B32 LiCd / anisotropic Eliashberg theory in PBEsol / T<sub>c</sub> (aniso. Eliashberg): 0.2 K
LaPd<sub>2</sub>SiP (I4mm) / anisotropic Eliashberg theory in PBEsol / T<sub>c</sub> (aniso. Eliashberg): 0.2 K
MgRh<sub>2</sub>Tl (Fm-3m) / anisotropic Eliashberg theory in PBEsol / T<sub>c</sub> (aniso. Eliashberg): 0.0 K
Ti<sub>2</sub>TcPd (Fm-3m) / anisotropic Eliashberg theory in PBEsol / T<sub>c</sub> (aniso. Eliashberg): 0.5 K
PdAlO2 (R-3m) / anisotropic Eliashberg theory in PBEsol / T<sub>c</sub> (aniso. Eliashberg): 0.0 K
BaAuGe (P-6m2) / anisotropic Eliashberg theory in PBEsol / T<sub>c</sub> (aniso. Eliashberg): 6.9 K
LaIr<sub>2</sub>Al (R-3m) / anisotropic Eliashberg theory in PBEsol / T<sub>c</sub> (aniso. Eliashberg): 0.8 K
CuAl<sub>4</sub> (P4/mcc) / anisotropic Eliashberg theory in PBEsol / T<sub>c</sub> (aniso. Eliashberg): 3.1 K
CuZnSe<sub>2</sub> (I-42d) / anisotropic Eliashberg theory in PBEsol / T<sub>c</sub> (aniso. Eliashberg): 0.3 K
C15 LaRh<sub>2</sub> / anisotropic Eliashberg theory in PBEsol / T<sub>c</sub> (aniso. Eliashberg): 0.0 K
ScTe<sub>4</sub> (P4/mcc) / anisotropic Eliashberg theory in PBEsol / T<sub>c</sub> (aniso. Eliashberg): 0.3 K
LiRuGa2 (Fm-3m) / anisotropic Eliashberg theory in PBEsol / T<sub>c</sub> (aniso. Eliashberg): 3.2 K